First-principles data

formula; symmetry; theory; cell volume per atom [Å³/atom]
MgCd2ZnTe4; I-4; MS-B86bl; 33.6